First-principles data

Q: What does r2SCAN+rVV10 give for a SiO2(001) (P4_32_12)/SnO2(110) (P4_2/mnm) stack?
A: The interface separation energy is 1.72 J/m², the shortest distance across the interface is 1.63 angstrom and the interface dipole barrier is 1.67 eV.

Task: estimate the r2SCAN+rVV10 result for Fm-3m Co2FeAl(111) on Fm-3m CaF2(111) (remark: this method failed a lab check: work of separation).
Answer: interface separation energy 1.21 J/m²

Task: estimate the r2SCAN+rVV10 result for a FeCo(110) (Pm-3m)/CaH2(011) (Pnma) stack (remark: this method failed a lab check: work of separation).
Answer: interface separation energy 1.63 J/m²

Q: What does r2SCAN+rVV10 give for the Au(111)–1L phosphorene interface?
A: The unrelaxed work of separation W_sep is 0.895 J/m², the interfacial spacing is 2.64 angstrom, the WF of the contact is 5.27 eV and the change in E_vac after adding the 2D layer is -0.531 eV.

Q: What does r2SCAN+rVV10 give for Im-3m Fe(100) on Fm-3m VN(100)?
A: The shortest distance across the interface is 1.90 angstrom and the work function of Fe minus that of VN is 0.0436 eV.

Q: What does r2SCAN+rVV10 give for a PbI2(0001) (P6_3mc) [4H polytype]/CsICl2(12-32) (R-3m) stack?
A: The interface separation energy is 0.144 J/m², the shortest distance across the interface is 3.55 angstrom and the interface dipole barrier is -0.0203 eV.

Task: estimate the r2SCAN+rVV10 with HSE06 band edges result for CuCl(110) (F-43m) grown on Ho2O3(110) (Ia-3) (remark: 4f levels left out).
Answer: hole barrier from CuCl into Ho2O3 2.72 eV and electron barrier from Ho2O3 into CuCl -0.458 eV

Q: What does r2SCAN+rVV10 give for a CaSO4(100) (Cmcm)/ScVO4(100) (I4_1/amd) stack?
A: The interface separation energy is 1.17 J/m², the shortest distance across the interface is 2.29 angstrom and the interface dipole barrier is -0.341 eV.

Q: What does r2SCAN+rVV10 give for a CuAu3(111) (Pm-3m)/MoS2(0001) (P6_3/mmc) stack (remark: this method failed a lab check: work of separation)?
A: The interface separation energy is 0.677 J/m².

Q: What does r2SCAN+rVV10 give for BL Nb3GeTe6?
A: The perpendicular interlayer spring constant per unit area (k_⊥) is 61.7 GPa/nm, the interlayer shear stiffness is 16.9 GPa/nm and the van der Waals gap (nucleus to nucleus) is 3.31 angstrom.

Q: What does r2SCAN+rVV10 give for a KBr(100) (Fm-3m)/Cu3PSe4(110) (Pmn2_1) stack?
A: The interface separation energy is 0.201 J/m², the shortest distance across the interface is 3.33 angstrom and the interface dipole barrier is -0.165 eV.

Q: What does r2SCAN give for hexagonal AlO2Sc3 (P6_3/mmc) (remark: the magnetic order is undecided)?
A: The total magnetic moment per atom is 0.09 μB per atom.

Task: estimate the r2SCAN+rVV10 with HSE06 band edges result for BaMgF4(010) (Cmc2_1) contacted by Al(100) (Fm-3m) (remark: this method failed a lab check: a barrier's change between two metals on one substrate).
Answer: Φ_Bn 2.36 eV and Φ_Bp 7.11 eV

Task: estimate the r2SCAN+rVV10 with HSE06 band edges result for CdSe(100) (F-43m) grown on KZnF3(100) (Pm-3m).
Answer: hole barrier from CdSe into KZnF3 2.90 eV and electron barrier from KZnF3 into CdSe -2.09 eV

Task: estimate the r2SCAN+rVV10 result for a RbCl(100) (Fm-3m)/RbO(011) (Immm) stack.
Answer: interface separation energy 0.272 J/m², shortest distance across the interface 3.12 angstrom and interface dipole barrier 0.601 eV

Task: estimate the r2SCAN+rVV10 with HSE06 band edges result for SiSe2(010) (Ibam) contacted by YPt2(100) (Fd-3m) (remark: this method failed a lab check: a barrier's change between two metals on one substrate).
Answer: Φ_Bn 0.830 eV and Φ_Bp 1.83 eV

Task: estimate the r2SCAN result for cubic NNbZr3 (Pm-3m).
Answer: bulk modulus 157 GPa

Task: estimate the r2SCAN+rVV10 result for a film of Mo(110) on Al-terminated 312 MAX-type Ti3AlC2(0001).
Answer: work of interfacial separation per unit area 4.16 J/m², effective work of adhesion min(W_sep, 2γ_metal) 4.16 J/m², angle of contact 76.4 deg and interfacial separation 2.19 angstrom

Task: estimate the r2SCAN+rVV10 result for a KZnF3(100) (Pm-3m)/InP(100) (F-43m) stack, coincidence cell 2.
Answer: interface separation energy 1.11 J/m², shortest distance across the interface 2.12 angstrom and interface dipole barrier 0.0515 eV

Q: What does DD-r2SCANH with spin-orbit coupling give for monoclinic BiHf2O8Y (P2)?
A: The calculated band gap is 3.97 eV.

Task: estimate the r2SCAN+rVV10 result for C2/m Ga2O3(100) on Fd-3m CoCr2O4(100).
Answer: interface separation energy 1.21 J/m², shortest distance across the interface 1.94 angstrom and interface dipole barrier 0.245 eV

Q: What does r2SCAN+rVV10 give for an YN(100) (Fm-3m)/MgCN2(01-12) (R-3m) stack?
A: The interface separation energy is 0.477 J/m², the shortest distance across the interface is 2.71 angstrom and the interface dipole barrier is 0.170 eV.

Q: What does HSE06 with spin–orbit coupling give for the InxGa1−xN (x = 0.25)/AlxGa1−xN (x = 0.5) interface grown on GaN(0001)?
A: The electron barrier from In0.25Ga0.75N into Al0.5Ga0.5N is 1.23 eV, the calculated bandgap of In0.25Ga0.75N is 2.30 eV and the calculated bandgap of Al0.5Ga0.5N is 4.12 eV.

Task: estimate the r2SCAN+rVV10 result for an AlSb(110) (F-43m)/CdZnTe2(112) (P-4m2) [zincblende (110)] stack.
Answer: interface separation energy 1.13 J/m², shortest distance across the interface 2.62 angstrom and interface dipole barrier 0.103 eV

Q: What does r2SCAN give for Y3MgNi2Rh3 (I4mm) (remark: the magnetic order is undecided)?
A: The site magnetic moment (max.) is 0.35 μ_B, the μ_0M_s is 0.04 T, the magnitude of the spin polarization at the Fermi level is 14 % and the energy of the lowest non-ferromagnetic order relative to the ferromagnetic state is 0.0 meV per magnetic atom.

Q: What does r2SCAN+rVV10 give for a ScPt(110) (Pm-3m)/SrSnO3(001) (Pnma) stack (remark: this method failed a lab check: work of separation)?
A: The interface separation energy is 2.83 J/m².

Task: estimate the r2SCAN+rVV10 with HSE06 band edges result for GaN(11-20) (P6_3mc) contacted by Rh(100) (Fm-3m) (remark: this method failed a lab check: a barrier's change between two metals on one substrate).
Answer: Φ_Bn 1.48 eV and Φ_Bp 1.72 eV

Task: estimate the r2SCAN+rVV10 result for P42/nmc Nb4O5(101) on P63mc PbI2(0001) [4H polytype] (remark: this method failed a lab check: work of separation).
Answer: interface separation energy 0.768 J/m²

Task: estimate the r2SCAN+rVV10 with HSE06 band edges result for Fm-3m MgS(100) on F-43m GaP(110).
Answer: hole barrier from MgS into GaP -1.45 eV and electron barrier from GaP into MgS 0.175 eV

Q: What does r2SCAN+rVV10 with HSE06 band edges give for SnS2(0001) (P-3m1) grown on TaBO4(100) (I4_1/amd)?
A: The hole barrier from SnS2 into TaBO4 is 1.72 eV and the electron barrier from TaBO4 into SnS2 is -1.29 eV.

Q: What does HSE06 with r2SCAN's spin-orbit shift give for ZrSeS on MoSe2?
A: The calculated bandgap of MoSe2 is 1.79 eV and the calculated bandgap of ZrSeS is 1.38 eV.

Q: What does r2SCAN+rVV10 give for an AlAs(110) (F-43m)/BeS(110) (F-43m) stack?
A: The interface separation energy is 0.177 J/m², the shortest distance across the interface is 2.26 angstrom and the interface dipole barrier is 0.228 eV.